First-principles data

We ran DFT-r2SCAN on AlP:Ge (F-43m, N_Ge = 7.6×10²⁰ cm⁻³, 3.12% of P sites) (periodic dopant array, charge state q = 0, cell fixed to the undoped r2SCAN lattice, local symmetry -43m) (remark: not checked against measurements; another form is close in energy, and other methods may prefer it) and found that its computed change in Eg due only to the lattice strain from the dopants is 0.010 eV.
We ran DFT-r2SCAN on GaSb:Zn (F-43m, [Zn] = 1.1×10²¹ cm⁻³, 6.25% of the Ga sublattice) (ordered array of charge-neutral dopants, undoped lattice constants from r2SCAN+rVV10) (remark: not checked against measurements) and found that its computed change in Eg due only to the lattice strain from the dopants is 0.028 eV.